PBEsol gives Ni<sub>2</sub>CuSn (I4/mmm) (biaxially strained by +2% in the (001) plane) (remark: without LO-TO splitting) an ω<sub>max</sub>(Γ) of 246 cm⁻¹. PBEsol predicts that Ga2SbSe (P4/mmm) (remark: without LO-TO splitting) has an ω<sub>max</sub>(Γ) of 194 cm⁻¹. PBEsol gives YGaV<sub>2</sub>O<sub>8</sub> (I-4) (at the lattice parameters of YScV<sub>2</sub>O<sub>8</sub>) (remark: without LO-TO splitting) an ω<sub>max</sub>(Γ) of 799 cm⁻¹. MACE-MPA-0 (machine-learned potential) gives BaMn<sub>2</sub>Bi<sub>2</sub> (I4/mmm) (remark: without LO-TO splitting) an ω<sub>max</sub>(Γ) of 152 cm⁻¹. LDA gives Pb3SnS4 (Amm2) (remark: without LO-TO splitting) an ω<sub>max</sub>(Γ) of 247 cm⁻¹. r2SCAN gives AgTaO3 (R-3) (remark: without LO-TO splitting) an ω<sub>max</sub>(Γ) of 775 cm⁻¹. PBEsol gives Au<sub>2</sub>Cd (Immm) (remark: without LO-TO splitting) an ω<sub>max</sub>(Γ) of 132 cm⁻¹. rVV10 predicts that TiPt<sub>2</sub>S<sub>3</sub>Se<sub>3</sub> (P3m1) (biaxially strained by -3% in the (0001) plane) (remark: without LO-TO splitting) has an ω<sub>max</sub>(Γ) of 331 cm⁻¹. PET-OMAD-S+D3(BJ) (machine-learned potential) predicts that Na<sub>4</sub>HCl<sub>2</sub>Br (P2/m) (remark: without LO-TO splitting) has an ω<sub>max</sub>(Γ) of 568 cm⁻¹. PBEsol predicts that Pb<sub>4</sub>CdS<sub>3</sub>Se<sub>2</sub> (R3m) (remark: without LO-TO splitting) has an ω<sub>max</sub>(Γ) of 231 cm⁻¹. PBEsol gives CGe<sub>2</sub>Si<sub>5</sub> (P3m1) (shear strain of +0.75% between the [11-20] and [1-100] directions) (remark: without LO-TO splitting) an ω<sub>max</sub>(Γ) of 627 cm⁻¹. BEEF-vdW predicts that PdAlO<sub>2</sub> (R-3m) (remark: without LO-TO splitting) has an ω<sub>max</sub>(Γ) of 721 cm⁻¹. PET-OMat-S (machine-learned potential) predicts that Pb<sub>2</sub>Ge<sub>2</sub>STe<sub>3</sub> (R3m) (biaxially strained by +2.4% in the (0001) plane) (remark: without LO-TO splitting) has an ω<sub>max</sub>(Γ) of 187 cm⁻¹. PET-OMat-S (machine-learned potential) predicts that BaRu<sub>2</sub>GeAs (I4mm) (remark: without LO-TO splitting) has an ω<sub>max</sub>(Γ) of 269 cm⁻¹. MACE-MPA-0 (machine-learned potential) gives Sc<sub>6</sub>Bi<sub>2</sub>SbS<sub>3</sub> (C2/m) (-1.6% axial strain in the [010] direction) (remark: without LO-TO splitting) an ω<sub>max</sub>(Γ) of 294 cm⁻¹. Stillinger-Weber (force field) gives Hg3Zn3SeTe5 (P3m1) (at 1.5 GPa) (remark: without LO-TO splitting) an ω<sub>max</sub>(Γ) of 300 cm⁻¹. r2SCAN predicts that Ti<sub>2</sub>RuSi<sub>2</sub> (Immm) (biaxially strained by +1.6% in the (001) plane) (remark: without LO-TO splitting) has an ω<sub>max</sub>(Γ) of 467 cm⁻¹. r²SCAN+D3(BJ) gives Ag<sub>2</sub>InBS<sub>4</sub> (I-4) (remark: without LO-TO splitting) an ω<sub>max</sub>(Γ) of 607 cm⁻¹. r²SCAN+D3(BJ) predicts that AlAsSiSe (P3m1) (+2% axial strain in the [11-20] direction) (remark: without LO-TO splitting) has an ω<sub>max</sub>(Γ) of 500 cm⁻¹. r2SCAN predicts that Ca<sub>2</sub>VO<sub>4</sub> (I4/mmm) (remark: without LO-TO splitting) has an ω<sub>max</sub>(Γ) of 661 cm⁻¹. PBEsol predicts that Ga<sub>2</sub>AlN<sub>3</sub> (P3m1) (-1.5% axial strain in the [0001] direction) (remark: without LO-TO splitting) has an ω<sub>max</sub>(Γ) of 762 cm⁻¹. MACE-MPA-0 (machine-learned potential) predicts that K<sub>2</sub>GaYO<sub>4</sub> (P2/m) (at the lattice parameters of K<sub>2</sub>GaInO<sub>4</sub>) (remark: without LO-TO splitting) has an ω<sub>max</sub>(Γ) of 549 cm⁻¹. HSEsol predicts that ZrCuGeSi (P4/nmm) (remark: without LO-TO splitting) has an ω<sub>max</sub>(Γ) of 358 cm⁻¹. HSE06 gives Sc<sub>2</sub>ZrO (P6<sub>3</sub>/mmc) (remark: without LO-TO splitting) an ω<sub>max</sub>(Γ) of 354 cm⁻¹. HSE06 gives La<sub>2</sub>CuBiS<sub>5</sub> (Ima2) (remark: without LO-TO splitting) an ω<sub>max</sub>(Γ) of 355 cm⁻¹. MACE-MPA-0 (machine-learned potential) predicts that NiCuAg3 (Cm) (at 16 GPa) (remark: without LO-TO splitting) has an ω<sub>max</sub>(Γ) of 230 cm⁻¹. r²SCAN+D4 gives Ga<sub>2</sub>SiS (I-42d) (-1% axial strain in the [100] direction) (remark: without LO-TO splitting) an ω<sub>max</sub>(Γ) of 419 cm⁻¹. r2SCAN predicts that CuGa<sub>7</sub> (Fm-3m) (remark: without LO-TO splitting) has an ω<sub>max</sub>(Γ) of 176 cm⁻¹. HSE06 predicts that LaAgIn2 (R3m) (remark: without LO-TO splitting) has an ω<sub>max</sub>(Γ) of 136 cm⁻¹. PBEsol gives L21 TaFe<sub>2</sub>Al (biaxially strained by +0.8% in the (110) plane) (remark: without LO-TO splitting) an ω<sub>max</sub>(Γ) of 347 cm⁻¹. r2SCAN gives InGa<sub>6</sub>As<sub>5</sub>Sb<sub>2</sub> (Imm2) (ε<sub>biax</sub> = +2% in the (001) plane, all other strains zero) (remark: without LO-TO splitting) an ω<sub>max</sub>(Γ) of 253 cm⁻¹. r2SCAN gives Cs<sub>3</sub>TaS<sub>2</sub>Se<sub>2</sub> (Fmm2) (remark: without LO-TO splitting) an ω<sub>max</sub>(Γ) of 431 cm⁻¹.